| Formula | Symmetry | System | Method | Remark | Formation energy [eV/atom] |
|---|---|---|---|---|---|
| Cu4Ag | I4/mmm, No. 139 | - | PET-OMAD-S (machine-learned potential) | - | 0.1 |
| HgCd2Se2Te | Imm2, No. 44 | - | optB86b-vdW | doubtful: it includes the strain energy of another functional's geometry | -0.4 |
| BiSbSe3 | Pmn21 | - | DFT-LDA | doubtful: it includes the strain energy of another functional's geometry | -0.3 |
| Au2Ag4Pd3Mn2 | C2/m, No. 12 | - | hybrid DFT (HSE06) | doubtful: it includes the strain energy of another functional's geometry | -0.3 |
| PtRhScMg | F-43m, No. 216 | - | PET-MAD-S 1.6 (machine-learned potential) | - | -1.0 |
| SnSi4C3Ge2 | Imm2 | sheet, 1 layer | r²SCAN+rVV10 | - | 0.3 |
| IrCaSr2 | Pnma, No. 62 | - | DFT (PBEsol) | - | -0.2 |
| AuPtK5O2 | P4/mmm, No. 123 | - | MACE-MPA-0 (machine-learned potential) | - | -0.8 |
| TiTbSi | P4/nmm, No. 129 | - | MACE-MPA-0 (machine-learned potential) | - | -0.7 |
| GaInAg2Y4 | R-3m, No. 166 | - | DFT (PBEsol) | - | -0.5 |
| CuNi2S6 | C2/m, No. 12 | - | MACE-MPA-0 (machine-learned potential) | doubtful: it includes the strain energy of another functional's geometry | -0.1 |
| Pt2WTa5 | P-4m2, No. 115 | - | hybrid DFT (HSE06) | doubtful: it includes the strain energy of another functional's geometry | -0.4 |
| In2IrLa | Cmcm, No. 63 | - | DFT (r2SCAN) | - | -0.7 |
| ScRbGeBr6 | P312, No. 149 | - | DFT-LDA | doubtful: it includes the strain energy of another functional's geometry | -1.6 |
| AuIrVNb5 | Pmm2, No. 25 | - | SOGGA | - | -0.3 |
| Ga2NbZr3C2 | P3m1, No. 156 | - | PET-OMAD-S (machine-learned potential) | - | -0.8 |
| TaO2 | I41/a | - | hybrid DFT (HSE06) | doubtful: it includes the strain energy of another functional's geometry | -2.7 |
| In6AlGa3P10 | C2 | - | DFT (r2SCAN) | - | -0.4 |
| Na2RbCs3As2 | P3m1, No. 156 | - | WC | doubtful: it includes the strain energy of another functional's geometry | -0.5 |
| CuV5 | Cmmm, No. 65 | - | MACE-MPA-0 (machine-learned potential) | - | 0.0 |
| GeSSe | P21/c | - | N12 | doubtful: it includes the strain energy of another functional's geometry | -0.3 |
| Pt2YSi | Pnma, No. 62 | - | MACE-MPA-0 (machine-learned potential) | - | -1.2 |
| CdPdCa | Pnma, No. 62 | - | optB88-vdW | doubtful: it includes the strain energy of another functional's geometry | -0.6 |
| Ga2GeTe | I-42d, No. 122 | - | r²SCAN+rVV10 | doubtful: it includes the strain energy of another functional's geometry | -0.2 |
| ordered CdSe0.75Te0.25 | Cm, No. 8 | - | DFT (r2SCAN) | - | -0.7 |
| InLuO3 | Pnma, No. 62 | - | hybrid DFT (HSE06) | - | -2.6 |
| PdMnTe2 | R3m, No. 160 | - | hybrid DFT (HSE06) | doubtful: it includes the strain energy of another functional's geometry | -0.4 |
| Pt5Mo | P-62m, No. 189 | - | r²SCAN+SOC | doubtful: it includes the strain energy of another functional's geometry | -0.2 |
| GaMn4Ge | Cmcm, No. 63 | - | DFT (r2SCAN) | - | -0.1 |
| Ag3Cu3Pt | Cmcm | - | DFT (r2SCAN) | - | 0.0 |
| Cu4Ca3Si2 | C2/m, No. 12 | - | DFT (PBEsol) | - | -0.3 |
| PtSnO4 | I41md, No. 109 | - | MACE-MPA-0 (machine-learned potential) | - | -1.2 |